YNaPb2S4 in P2/m by r2SCAN -> volume 24.4 Å3/atom
CdPtF6 in P-31c by SevenNet-0 (machine-learned potential) (remark: without LO-TO splitting) -> highest phonon wavenumber at q = 0 (without LO–TO splitting) 586 1/cm
GeSe2 in P63/mmc by optB88-vdW (remark: doubtful: it includes the strain energy of another functional's geometry) -> total energy with respect to the P41212 structure 223.0 meV atom⁻¹
Co3Au3Sn2 in P-4m2 by BEEF-vdW (remark: doubtful) -> magnetic moment 0.02 Bohr magnetons per atom
Ca2ScRuO6 in C2/m by AM05 -> magnetic moment 0.29 Bohr magnetons per atom
ordered SbGaS2.5Se0.5 in C2 by PBEsol (remark: without LO-TO splitting) -> highest phonon wavenumber at q = 0 (without LO–TO splitting) 367 1/cm
MnCoP in P-62m by r2SCAN -> DOS near E_F (about ±0.2 eV) 0.380 states/eV per atom, spin polarization near the Fermi level -49.01 %, G_H 110.5 GPa, Hill-averaged Young's modulus 272.6 GPa, elastic modulus C11 327.1 GPa, elastic modulus C12 104.2 GPa
Ti2Se in P63/mmc by PBEsol -> elastic modulus C33 265.2 GPa, elastic modulus C44 93.69 GPa, ν_H 0.255, speed of sound (longitudinal, polycrystalline) 6.184 km/s, transverse wave speed c_T in a polycrystalline solid 3.549 km/s, Debye temperature derived from elastic moduli 456.9 K